Calculated properties

Q: What does r²SCAN+rVV10 give for a C atom (bonded to H and 2 C, and to Mo of the surface; C-C 1.43 to 1.46 Å, C-surface Mo 2.21 Å; one of 3 alike) of intact adsorbed benzene on bare Mo(110) (coverage 0.89 per nm²)?
A: The r(C-H) is 1.08 Å and the height z (z = 0 at the top heavy atom of the adsorbate-free surface) is 2.3 Å.

Task: estimate the r²SCAN-D4//ωB97X-D3(BJ) result for the CF3CF2CH2 + H channel of gas-phase CF3CF2CH3 dissociation (parent molecule: 1,1,1,2,2-pentafluoropropane) (remark: not checked against measurements).
Answer: energy required to break the bond at T = 0 K 4.25 eV

Q: What does binary-encounter-Bethe (BEB) theory on Hartree-Fock orbitals with an ωB97M-V threshold give for gaseous SiOF(OH) (name: fluoro(hydroxo)oxosilicon) (remark: not checked against measurements)?
A: The electron-impact ionization rate constant (Maxwellian EEDF, Te = 2 eV) is 6.7e-17 m³/s, the electron-impact ionization rate constant (Maxwellian EEDF, Te = 3 eV) is 6.8e-16 m³/s, the electron-impact ionization rate constant (Maxwellian EEDF, Te = 5 eV) is 5.4e-15 m³/s and the electron-impact ionization rate constant (Maxwellian EEDF, Te = 10 eV) is 3.4e-14 m³/s.

Task: estimate the transition-state theory on rev-vdW-DF2//r²SCAN+rVV10 result for the reaction SiH3CH3(g) → SiH2CH3* + H* (dissociative adsorption) at the two atoms of one dimer (bare Si and bare Si) on clean Si(001)-2×1, with one Ga atom just under the site (2.36 nm² cell) (remark: r2SCAN+rVV10 missed its lab check on barriers).
Answer: log10 of the number of barrier crossings per second per free site from the gas at 1 Torr, 400 °C 2.1, log10 of the number of barrier crossings per second per free site from the gas at 1 Torr, 600 °C 2.1, log10 of the number of barrier crossings per second per free site from the gas at 1 Torr, 800 °C 2.1, log10 of the number of barrier crossings per second per free site from the gas at 1 Torr, 1000 °C 2.1, log₁₀ of the first-order rate constant for reaction from the adsorbed state, in s⁻¹, at 400 °C 9.1 and log₁₀ of the first-order rate constant for reaction from the adsorbed state, in s⁻¹, at 600 °C 9.8